First-principles data

Compound & Symmetry & Case & Functional & Remark & Result \\
\hline
CuMo$_{2}$Ti$_{2}$ & I4/mmm, No. 139 & - & PET-OMat-S (machine-learned potential) & without LO-TO splitting & highest Γ-point phonon frequency 268 1/cm \\
Cu$_{2}$Ni & P$\bar{3}$m1, No. 164 & +2.25% [11$\bar{2}$0] uniaxial strain & r²SCAN & - & unit-cell parameter a 2.489 Å; cell parameter along the c axis 6.117 Å; density ρ 9.258 g cm⁻³; average nearest-neighbour interatomic distance 2.483 Å; shortest center-to-vertex distance in the Ni coordination polyhedron 2.483 Å; distance from nickel to the furthest atom in its first coordination sphere 2.549 Å \\
Zr$_{3}$S$_{5}$Te & P31m, No. 157 & - & r2SCAN+rVV10 & - & hole effective mass m$_{h}$* harmonically averaged over directions 0.728 m_0; frequency of the highest optical mode at Γ in the computed cell 318.2 1/cm \\
CuMnF$_{6}$ & R$\bar{3}$, No. 148 & - & r2SCAN+rVV10 & not the ground state & theoretical band gap 0.0 eV \\
MoZrC$_{2}$ & P6$_{3}$/mmc, No. 194 & - & HSE12+SOC & - & density of electronic states g(E) within roughly 0.2 eV on either side of the Fermi level 0.021 states/eV per atom \\
CuCaAsN & P4/nmm, No. 129 & - & HSE03 & - & theoretical band gap 0.0 eV \\
IBr3 & P-1 & at 1 GPa & PET-OMAD-S+D3(BJ) (machine-learned potential) & without LO-TO splitting & highest Γ-point phonon frequency 224 1/cm \\
NbTaSi2C4 & P3m1 & -0.8% uniaxial strain along [11-20] & r²SCAN & - & mean strain normal to the load axis 0.186 % \\
In3Al2Sb3As2 & R3m & - & r²SCAN & - & formation energy per atom -0.3 eV per atom \\
RuAsSe & P2$_{1}$/c, No. 14 & - & r²SCAN & - & lowest Γ-point phonon frequency excluding acoustic modes (imaginary reported as negative) 120.4 1/cm; κ$_{l}$,avg (300 K) 27.31 W/m-K; Tr(κ$_{L}$)/3 at 300 K with zero isotopic mass variance 30.26 W/m-K \\
Nb$_{2}$Si & I4/mcm, No. 140 & lattice parameters set to Mo$_{2}$Si values & r²SCAN & - & ab-plane electron-phonon resistivity at 300 K 42.20 uOhm cm; 300 K lattice-scattering resistivity along c 21.23 uOhm cm; λ 0.470; average distance an electron travels between collisions at 300 K 4.933 nm \\
TiHf$_{2}$GeO$_{8}$ & Cmmm, No. 65 & lattice parameters set to Hf$_{2}$SnGeO$_{8}$ values & HSE06 & - & theoretical min. direct gap 3.224 eV \\
Sr2AuSb & Fm-3m & - & LDA (VWN) & - & theoretical min. direct gap 0.620 eV \\
CsKLiInCl6 & P3m1 & - & r2SCAN+D3(BJ)-ATM & - & static dielectric constant ε$_{0}$ 10 \\
HfScGe$_{4}$ & Pm, No. 6 & - & HSE12s & - & mean atomic volume 18 Å^3/atom \\
ZnAgAsO$_{4}$ & I$\bar{4}$, No. 82 & +1.5% (001) biaxial strain, out-of-plane dimension fixed & PBEsol & without LO-TO splitting & highest Γ-point phonon frequency 784 1/cm \\